Calculated properties

Formula, Symmetry, Method, net spin moment [μB/atom]
cubic NbWCr₂, "Fm3̄m, No. 225", r²SCAN, 0.16